elementary step MoOCl3* → MoCl3* + O* on CH3-covered Mo(110) with 7.1 preadsorbed CH3 per nm², supercell area of 1.12 nm² by r²SCAN+rVV10//rev-vdW-DF2 (remark: the same calculation in rev-vdW-DF2 missed its lab check on clean surfaces' barriers; the layer rearranges into a higher form than its reference, and a lower one may exist; the saddle has no imaginary mode on a rigid slab; further bonds break past the saddle) => activation barrier from the adsorbed reactant 0.53 eV
dissociation HfI* → Hf* + I* on Hf/N-terminated HfN(100) by optB88-vdW//rev-vdW-DF2 (remark: the same calculation in rev-vdW-DF2 missed its lab check; the top lies below the separated reactants or products) => activation barrier from the adsorbed reactant 0.43 eV
elementary step CH3CHCH2* + * → CH2CHCH2* + H* on Ir(100) by optB88-vdW//rev-vdW-DF2 (remark: the same calculation in rev-vdW-DF2 missed its lab check) => activation barrier from the adsorbed reactant 0.41 eV, energy of the transition state relative to the gas-phase reactant -1.24 eV
CCHNH2* → CCHNH* + H* on Co/Si-terminated CoSi2(110) by rev-vdW-DF2 (remark: this method missed its lab check) => activation barrier from the adsorbed reactant 1.04 eV
the reaction cyclo[C(CHO)CHCHCHCH]* → cyclo[C(CO)CHCHCHCH]* + H* on Rh(100) by optB88-vdW//rev-vdW-DF2 (remark: the same calculation in rev-vdW-DF2 missed its lab check) => activation barrier from the adsorbed reactant 0.81 eV
elementary step Si3H8* → SiH3SiHSiH3* + H* on RuSi(110) (CsCl structure, Ru/Si termination) precovered with 12.3 O nm⁻², supercell area of 0.97 nm² by optB88-vdW//rev-vdW-DF2 (remark: the same calculation in rev-vdW-DF2 missed its lab check on clean surfaces' barriers; the surface itself rearranges; the layer rearranges into a lower form than its reference; an adsorbed state may be short-lived; it may split as it lands; the layer has a lower arrangement that the search missed; the barrier may be too high, as the path starts above the reactants' lowest state; counts from the reactant's rearranged layer; the top may be too high, as its layer is in a higher form than the reactant's; the search may have missed a lower arrangement of the layer; may include a further rebuilding of the surface; a lower path, on which other bonds change too, may exist) => activation barrier from the adsorbed reactant 0.77 eV
the reaction Ni(iPr-dad)2* → Ni(iPr-dad)* + iPr-dad* on Ni/Si-terminated NiSi(111) precovered with 3.9 Cl per nm², 1.54 nm² cell, iPr-dad: 1,4-diisopropyl-1,4-diazabutadiene by r²SCAN+rVV10//rev-vdW-DF2 (remark: the same calculation in rev-vdW-DF2 missed its lab check on clean surfaces' barriers; includes a transfer of charge that depends on the cell, and is probably overstated; the search may have missed a lower arrangement of the layer) => activation barrier from the adsorbed reactant 1.56 eV
Al–Cp bond cleavage in adsorbed Al(N(CH3)2)(Cp) that leaves both Al(N(CH3)2) and Cp bound to Al/Ru-terminated RuAl(110) by optB88-vdW//rev-vdW-DF2 (remark: the same calculation in rev-vdW-DF2 missed its lab check; an adsorbate's ring lies on the surface, and has nearly left its metal) => activation barrier from the adsorbed reactant 0.41 eV
reaction Ru(dmpd)2* → Ru(dmpd)* + dmpd* on Ru(10-15) precovered with 5.9 O per nm², 1.69 nm² cell, dmpd: 2,4-dimethylpentadienyl by rev-vdW-DF2 (remark: this method missed its lab check on clean surfaces' barriers; the layer rearranges into a higher form than its reference, and a lower one may exist; the search may have missed a lower arrangement of the layer; only an estimate, as no saddle converged; DFT didn't follow the whole path) => activation barrier from the adsorbed reactant 0.64 eV, energy of the transition state relative to the gas-phase reactant -2.12 eV
dissociation of adsorbed SiBr2CH3 into adsorbed SiBrCH3 and adsorbed Br on the Si-terminated (021) surface of ZrSi2 (c < a < b setting) by rev-vdW-DF2 (remark: this method missed its lab check; the saddle has no imaginary mode on a rigid slab; further bonds break past the saddle) => activation barrier from the adsorbed reactant 0.24 eV
AlH(CH3)2(ads) → Al(CH3)2(ads) + H(ads) on Al-terminated NiAl(100) by rev-vdW-DF2 (remark: this method missed its lab check) => activation barrier from the adsorbed reactant 0.43 eV, energy of the transition state relative to the gas-phase reactant -1.75 eV
Al(CH3)Cl(ads) → Al(CH3)(ads) + Cl(ads) on Al-terminated Ni2Al3(10-11) by r²SCAN+rVV10//rev-vdW-DF2 (remark: the same calculation in rev-vdW-DF2 missed its lab check; the top lies below the separated reactants or products) => activation barrier from the adsorbed reactant -0.01 eV
reaction TiCpCl3* → TiCl3* + (Cp)* on Si-terminated C54-TiSi2(111) precovered with 17.6 Ti per nm², supercell area of 1.36 nm² by r²SCAN+rVV10//rev-vdW-DF2 (remark: the same calculation in rev-vdW-DF2 missed its lab check on clean surfaces' barriers; the program warned about an electronic state; an adsorbed state may be short-lived; it may split as it lands; may include the slab's own magnetism; DFT didn't follow the whole path) => activation barrier from the adsorbed reactant 0.70 eV
the reaction Co(CH2CHCH2)(CO)3* → Co(CO)3* + CH2CHCH2* on Co/Si-terminated CoSi(100) precovered with 5.1 CH3 per nm², 1.56 nm² cell by r²SCAN+rVV10//rev-vdW-DF2 (remark: the same calculation in rev-vdW-DF2 missed its lab check on clean surfaces' barriers; the barrier may be too high, as the path starts above the reactants' lowest state; the slab's lower magnetic state isn't used) => activation barrier from the adsorbed reactant 2.01 eV, energy of the transition state relative to the gas-phase reactant 0.69 eV, energy of the transition state less that on the clean surface, both relative to the gas 1.69 eV
reaction Sc(N(CH3)2)3* → Sc(N(CH3)2)2* + N(CH3)2* on Al/Sc-terminated Al3Sc(111) precovered with 3.4 N(CH3)2 per nm², supercell area of 2.03 nm² by rev-vdW-DF2 (remark: this method missed its lab check on clean surfaces' barriers; the layer rearranges into a higher form than its reference, and a lower one may exist; an adsorbed state may be short-lived) => activation barrier from the adsorbed reactant 1.02 eV
SiHCl3* → SiHCl2* + Cl* step on Si-terminated TaSi2(10-12) at a CH3 precoverage of 7.9 nm⁻², supercell area of 1.53 nm² by RPBE//rev-vdW-DF2 (remark: the surface itself rearranges; the layer has a lower arrangement that the search missed; the barrier may be too high, as the path starts above the reactants' lowest state; the layer rearranges into a higher form than its reference, and a lower one may exist; the barrier may be too low, as DFT didn't follow the whole path; the reactant is unbound in this method, so this means little) => activation barrier from the adsorbed reactant 2.35 eV
the reaction AlCpCl2* → AlCpCl* + Cl* on Al/Ir-terminated IrAl(110) by r²SCAN+rVV10//rev-vdW-DF2 (remark: the same calculation in rev-vdW-DF2 missed its lab check; an adsorbate's ring lies on the surface, and has nearly left its metal; the saddle has no imaginary mode on a rigid slab) => activation barrier from the adsorbed reactant 0.31 eV
dissociation of adsorbed ZrCl3 into ZrCl2* and Cl* on Al-terminated ZrAl3(110) (D0₂₃ structure) by optB88-vdW//rev-vdW-DF2 (remark: the same calculation in rev-vdW-DF2 missed its lab check) => activation barrier from the adsorbed reactant 0.39 eV
reaction SiH2I2* → SiHI2* + H* on Si-terminated tetragonal MoSi2(112) precovered with 3.6 (Cp) per nm², supercell area of 1.65 nm² by r²SCAN+rVV10//rev-vdW-DF2 (remark: the same calculation in rev-vdW-DF2 missed its lab check on clean surfaces' barriers; the layer rearranges into a higher form than its reference, and a lower one may exist; the search may have missed a lower arrangement of the layer; the barrier may be too low, as DFT didn't follow the whole path) => activation barrier from the adsorbed reactant 1.47 eV, reverse activation barrier from the separately adsorbed products 1.36 eV, energy of the transition state relative to the gas-phase reactant 1.04 eV
AlHCl2(ads) → AlCl2(ads) + H(ads) on Al/Cu-terminated θ-CuAl2(101) by optB88-vdW//rev-vdW-DF2 (remark: the same calculation in rev-vdW-DF2 missed its lab check) => activation barrier from the adsorbed reactant 0.16 eV, energy of the transition state relative to the gas-phase reactant -1.27 eV